Computed values

[scalar-relativistic r2SCAN] isolated neutral Si–As atom pair, ΔE = E_pair − ΣE_atom, lowest electronic state identified (remark: not checked against measurements): interaction energy at a separation of 1.1 Å = 48.97 eV, interaction energy at a separation of 1.2 Å = 31.87 eV, interaction energy at a separation of 1.3 Å = 19.92 eV, interaction energy at a separation of 1.4 Å = 11.55 eV, interaction energy at a separation of 1.5 Å = 5.783 eV, interaction energy at a separation of 1.6 Å = 1.919 eV
[scalar-relativistic MP2] isolated neutral N–Sc atom pair, ΔE = E_pair − ΣE_atom, lowest electronic state identified (remark: not checked against measurements): interaction energy at a separation of 0.1 Å = 10773.8 eV, interaction energy at a separation of 0.125 Å = 7560.7 eV, interaction energy at a separation of 0.15 Å = 5571.3 eV, interaction energy at a separation of 0.2 Å = 3275.7 eV, interaction energy at a separation of 0.25 Å = 2053.0 eV, interaction energy at a separation of 0.3 Å = 1357.3 eV
[scalar-relativistic CCSD(T)] isolated neutral P–K atom pair, ΔE = E_pair − ΣE_atom, lowest electronic state identified (remark: not checked against measurements; less sure, as one determinant describes the pair poorly): interaction energy at a separation of 0.15 Å = 10125.4 eV, interaction energy at a separation of 0.2 Å = 5813.5 eV
[scalar-relativistic LDA] isolated neutral He–Sb atom pair, ΔE = E_pair − ΣE_atom, lowest electronic state identified (remark: not checked against measurements): interaction energy at a separation of 0.8 Å = 56.54 eV, interaction energy at a separation of 0.9 Å = 35.67 eV, interaction energy at a separation of 1 Å = 22.61 eV, interaction energy at a separation of 1.1 Å = 14.47 eV, interaction energy at a separation of 1.2 Å = 9.400 eV, interaction energy at a separation of 1.3 Å = 6.244 eV
[scalar-relativistic Hartree-Fock] an isolated pair of neutral As and Ir atoms, lowest electronic state found, relative to the separate atoms (remark: not checked against measurements; lacks spin-orbit coupling, which matters here): interaction energy at a separation of 1.6 Å = 11.22 eV, interaction energy at a separation of 1.8 Å = 3.795 eV, interaction energy at a separation of 2 Å = 0.827 eV
[scalar-relativistic PBE0] isolated neutral Ne–La atom pair, ΔE = E_pair − ΣE_atom, lowest electronic state identified (remark: not checked against measurements): interaction energy at a separation of 0.5 Å = 1048.9 eV, interaction energy at a separation of 0.6 Å = 614.4 eV, interaction energy at a separation of 0.7 Å = 374.5 eV, interaction energy at a separation of 0.8 Å = 226.5 eV, interaction energy at a separation of 0.9 Å = 138.7 eV, interaction energy at a separation of 1 Å = 87.58 eV
[scalar-relativistic PBE0] an isolated pair of neutral As and I atoms, lowest electronic state found, relative to the separate atoms (remark: not checked against measurements): interaction energy at a separation of 1.3 Å = 60.06 eV, interaction energy at a separation of 1.4 Å = 40.16 eV, interaction energy at a separation of 1.5 Å = 26.34 eV, interaction energy at a separation of 1.6 Å = 16.73 eV, interaction energy at a separation of 1.8 Å = 5.527 eV, interaction energy at a separation of 2 Å = 0.404 eV
[scalar-relativistic LDA] an isolated pair of neutral Ni and Sr atoms, lowest electronic state found, relative to the separate atoms (remark: not checked against measurements): interaction energy at a separation of 0.25 Å = 10779.2 eV, interaction energy at a separation of 0.3 Å = 7048.5 eV, interaction energy at a separation of 0.35 Å = 4673.9 eV, interaction energy at a separation of 0.4 Å = 3246.5 eV, interaction energy at a separation of 0.45 Å = 2328.2 eV, interaction energy at a separation of 0.5 Å = 1694.5 eV
[scalar-relativistic r2SCAN] isolated neutral Cu–Rh atom pair, ΔE = E_pair − ΣE_atom, lowest electronic state identified (remark: not checked against measurements): interaction energy at a separation of 1.3 Å = 28.78 eV, interaction energy at a separation of 1.4 Å = 17.18 eV, interaction energy at a separation of 1.5 Å = 9.935 eV, interaction energy at a separation of 1.6 Å = 5.397 eV, interaction energy at a separation of 1.8 Å = 0.334 eV, interaction energy at a separation of 2 Å = -1.643 eV
[scalar-relativistic r2SCAN] an isolated pair of neutral Ni and Cs atoms, lowest electronic state found, relative to the separate atoms (remark: not checked against measurements): interaction energy at a separation of 0.7 Å = 709.1 eV, interaction energy at a separation of 0.8 Å = 424.7 eV, interaction energy at a separation of 0.9 Å = 254.0 eV, interaction energy at a separation of 1 Å = 153.4 eV, interaction energy at a separation of 1.1 Å = 94.09 eV, interaction energy at a separation of 1.2 Å = 58.46 eV
[scalar-relativistic ωB97M-V] isolated neutral Si–Y atom pair, ΔE = E_pair − ΣE_atom, lowest electronic state identified (remark: not checked against measurements): interaction energy at a separation of 1.8 Å = 2.503 eV, interaction energy at a separation of 2 Å = -0.196 eV, interaction energy at a separation of 2.2 Å = -1.255 eV
[scalar-relativistic ωB97M-V] isolated neutral Si–Se atom pair, ΔE = E_pair − ΣE_atom, lowest electronic state identified (remark: not checked against measurements): interaction energy at a separation of 1.8 Å = -4.346 eV, interaction energy at a separation of 2 Å = -5.523 eV
[scalar-relativistic CCSD(T)] an isolated pair of neutral Si and Re atoms, lowest electronic state found, relative to the separate atoms (remark: not checked against measurements; lacks spin-orbit coupling, which matters here; less sure, as one determinant describes the pair poorly): interaction energy at a separation of 1.2 Å = 48.13 eV, interaction energy at a separation of 1.4 Å = 18.88 eV
[scalar-relativistic MP2] an isolated pair of neutral P and Mn atoms, lowest electronic state found, relative to the separate atoms (remark: not checked against measurements): interaction energy at a separation of 1.1 Å = 34.62 eV, interaction energy at a separation of 1.2 Å = 24.24 eV, interaction energy at a separation of 1.3 Å = 15.26 eV, interaction energy at a separation of 1.4 Å = 8.996 eV, interaction energy at a separation of 1.5 Å = 5.962 eV, interaction energy at a separation of 1.6 Å = 3.269 eV
[scalar-relativistic PBE0] isolated neutral H–Cs atom pair, ΔE = E_pair − ΣE_atom, lowest electronic state identified (remark: not checked against measurements): interaction energy at a separation of 0.6 Å = 91.25 eV, interaction energy at a separation of 0.7 Å = 58.30 eV, interaction energy at a separation of 0.8 Å = 37.85 eV, interaction energy at a separation of 0.9 Å = 24.99 eV, interaction energy at a separation of 1 Å = 16.79 eV, interaction energy at a separation of 1.1 Å = 11.55 eV
[scalar-relativistic ωB97M-V] isolated neutral He–Hg atom pair, ΔE = E_pair − ΣE_atom, lowest electronic state identified (remark: not checked against measurements): interaction energy at a separation of 0.1 Å = 9735.5 eV, interaction energy at a separation of 0.125 Å = 6630.1 eV, interaction energy at a separation of 0.15 Å = 4715.2 eV, interaction energy at a separation of 0.2 Å = 2616.3 eV, interaction energy at a separation of 0.25 Å = 1610.2 eV, interaction energy at a separation of 0.3 Å = 1066.1 eV
[scalar-relativistic CCSD(T)] isolated neutral S–Zn atom pair, ΔE = E_pair − ΣE_atom, lowest electronic state identified (remark: not checked against measurements): interaction energy at a separation of 1.1 Å = 40.78 eV, interaction energy at a separation of 1.2 Å = 25.97 eV, interaction energy at a separation of 1.3 Å = 16.07 eV, interaction energy at a separation of 1.4 Å = 9.446 eV, interaction energy at a separation of 1.5 Å = 5.062 eV, interaction energy at a separation of 1.6 Å = 2.237 eV
[scalar-relativistic MP2] isolated neutral B–Sn atom pair, ΔE = E_pair − ΣE_atom, lowest electronic state identified (remark: not checked against measurements): interaction energy at a separation of 0.125 Å = 11357.6 eV, interaction energy at a separation of 0.15 Å = 8279.5 eV, interaction energy at a separation of 0.2 Å = 4883.7 eV, interaction energy at a separation of 0.25 Å = 3073.4 eV, interaction energy at a separation of 0.3 Å = 2019.2 eV, interaction energy at a separation of 0.35 Å = 1386.6 eV
[scalar-relativistic r2SCAN] isolated neutral Kr–Rh atom pair, ΔE = E_pair − ΣE_atom, lowest electronic state identified (remark: not checked against measurements): interaction energy at a separation of 0.7 Å = 787.1 eV, interaction energy at a separation of 0.8 Å = 487.9 eV, interaction energy at a separation of 0.9 Å = 302.9 eV, interaction energy at a separation of 1 Å = 187.6 eV, interaction energy at a separation of 1.1 Å = 117.7 eV, interaction energy at a separation of 1.2 Å = 74.80 eV
[scalar-relativistic MP2] an isolated pair of neutral Cr and Ba atoms, lowest electronic state found, relative to the separate atoms (remark: not checked against measurements; less sure, as one determinant describes the pair poorly): interaction energy at a separation of 1.8 Å = 5.487 eV
[scalar-relativistic Hartree-Fock] isolated neutral B–Sr atom pair, ΔE = E_pair − ΣE_atom, lowest electronic state identified (remark: not checked against measurements): interaction energy at a separation of 0.4 Å = 831.9 eV, interaction energy at a separation of 0.45 Å = 605.6 eV, interaction energy at a separation of 0.5 Å = 451.9 eV, interaction energy at a separation of 0.6 Å = 269.4 eV, interaction energy at a separation of 0.7 Å = 171.2 eV, interaction energy at a separation of 0.8 Å = 110.7 eV
[scalar-relativistic LDA] an isolated pair of neutral He and Re atoms, lowest electronic state found, relative to the separate atoms (remark: not checked against measurements; lacks spin-orbit coupling, which matters here): interaction energy at a separation of 0.6 Å = 141.3 eV, interaction energy at a separation of 0.7 Å = 82.67 eV, interaction energy at a separation of 0.8 Å = 49.91 eV, interaction energy at a separation of 0.9 Å = 30.59 eV, interaction energy at a separation of 1 Å = 18.87 eV, interaction energy at a separation of 1.1 Å = 11.73 eV
[scalar-relativistic PBE0] isolated neutral Sc–Ta atom pair, ΔE = E_pair − ΣE_atom, lowest electronic state identified (remark: not checked against measurements): interaction energy at a separation of 0.3 Å = 8666.4 eV, interaction energy at a separation of 0.35 Å = 5776.3 eV, interaction energy at a separation of 0.4 Å = 3951.5 eV, interaction energy at a separation of 0.45 Å = 2754.3 eV, interaction energy at a separation of 0.5 Å = 1968.0 eV, interaction energy at a separation of 0.6 Å = 1076.4 eV
[scalar-relativistic ωB97M-V] isolated neutral Ga–Rb atom pair, ΔE = E_pair − ΣE_atom, lowest electronic state identified (remark: not checked against measurements): interaction energy at a separation of 0.6 Å = 1045.6 eV, interaction energy at a separation of 0.7 Å = 579.6 eV, interaction energy at a separation of 0.8 Å = 337.8 eV, interaction energy at a separation of 0.9 Å = 209.1 eV, interaction energy at a separation of 1 Å = 135.6 eV, interaction energy at a separation of 1.1 Å = 90.60 eV
[scalar-relativistic MP2] isolated neutral Rh–Hf atom pair, ΔE = E_pair − ΣE_atom, lowest electronic state identified (remark: not checked against measurements): interaction energy at a separation of 1 Å = 209.8 eV
[scalar-relativistic Hartree-Fock] an isolated pair of neutral Na and Cd atoms, lowest electronic state found, relative to the separate atoms (remark: not checked against measurements): interaction energy at a separation of 0.2 Å = 9641.8 eV, interaction energy at a separation of 0.25 Å = 5925.3 eV, interaction energy at a separation of 0.3 Å = 3896.5 eV, interaction energy at a separation of 0.35 Å = 2715.7 eV, interaction energy at a separation of 0.4 Å = 1952.9 eV, interaction energy at a separation of 0.45 Å = 1413.6 eV
[scalar-relativistic r2SCAN] isolated neutral Mg–Y atom pair, ΔE = E_pair − ΣE_atom, lowest electronic state identified (remark: not checked against measurements): interaction energy at a separation of 1.8 Å = 6.480 eV, interaction energy at a separation of 2 Å = 3.457 eV, interaction energy at a separation of 2.2 Å = 1.719 eV, interaction energy at a separation of 2.4 Å = 0.684 eV, interaction energy at a separation of 2.6 Å = 0.116 eV, interaction energy at a separation of 2.8 Å = -0.146 eV
[scalar-relativistic r2SCAN] isolated neutral Ni–Zn atom pair, ΔE = E_pair − ΣE_atom, lowest electronic state identified (remark: not checked against measurements): interaction energy at a separation of 2 Å = -0.350 eV, interaction energy at a separation of 2.2 Å = -0.760 eV
[scalar-relativistic MP2] isolated neutral O–Rb atom pair, ΔE = E_pair − ΣE_atom, lowest electronic state identified (remark: not checked against measurements): interaction energy at a separation of 1 Å = 43.77 eV, interaction energy at a separation of 1.1 Å = 25.66 eV, interaction energy at a separation of 1.2 Å = 15.10 eV, interaction energy at a separation of 1.3 Å = 8.802 eV, interaction energy at a separation of 1.4 Å = 4.907 eV, interaction energy at a separation of 1.5 Å = 2.384 eV
[scalar-relativistic ωB97M-V] isolated neutral Mo–Ir atom pair, ΔE = E_pair − ΣE_atom, lowest electronic state identified (remark: not checked against measurements; lacks spin-orbit coupling, which matters here): interaction energy at a separation of 1.1 Å = 141.1 eV, interaction energy at a separation of 1.2 Å = 84.44 eV, interaction energy at a separation of 1.3 Å = 49.36 eV, interaction energy at a separation of 1.4 Å = 27.76 eV, interaction energy at a separation of 1.5 Å = 14.58 eV, interaction energy at a separation of 1.6 Å = 6.661 eV
[scalar-relativistic LDA] isolated neutral C–Nb atom pair, ΔE = E_pair − ΣE_atom, lowest electronic state identified (remark: not checked against measurements): interaction energy at a separation of 1.5 Å = -5.920 eV
[scalar-relativistic PBE0] an isolated pair of neutral Ba and Bi atoms, lowest electronic state found, relative to the separate atoms (remark: not checked against measurements): interaction energy at a separation of 0.4 Å = 9630.1 eV, interaction energy at a separation of 0.45 Å = 6793.9 eV, interaction energy at a separation of 0.5 Å = 4948.3 eV, interaction energy at a separation of 0.6 Å = 2742.9 eV, interaction energy at a separation of 0.7 Å = 1602.1 eV, interaction energy at a separation of 0.8 Å = 988.8 eV